formula; system; theory; remark; result
Ir(111), with a quarter layer of O in fcc hollows (2×2); Cl atom (bonded to Si, and to Ir of the surface) of intact adsorbed SiMeCl3, coverage 0.98 per nm²; PBEsol ΔSCF on r2SCAN+rVV10 geometries; "its lab check passed, but had no case like this; at best metastable, as a reacted form is lower"; core-level Cl 2p3/2 binding energy (from the Fermi level, calibrated to one measured line) 199.51 eV
alpha-quartz SiO2; complex of S substituting for O and an O self-interstitial, charge +1, spin 1/2, about C1 symmetry, nucleus: Si with 4 O at 1.58 to 1.69 Å, 2.82 Å from the atom with the most spin; DD-PBE0 on HSE06 geometries; the isotropic part lacks core polarization; "isotropic ²⁹Si hyperfine coupling a 4.27 MHz; axial ²⁹Si hyperfine coupling b (A∥ = a + 2b) -0.92 MHz"